First-principles data

Calculations on BaIn2Te3Se in C2 with rev-vdW-DF2 (remark: doubtful: it includes the strain energy of another functional's geometry) yield an energy of mixing from BaIn2Te4 and BaIn2Se4 in the I422 structure of 11.06 meV/atom.
With rev-vdW-DF2, we obtain for BaIn₂TeSe₃ in C2, monoclinic (remark: doubtful: it includes the strain energy of another functional's geometry) an energy of mixing from BaIn2Te4 and BaIn2Se4 in the I422 structure of 10.86 meV/atom.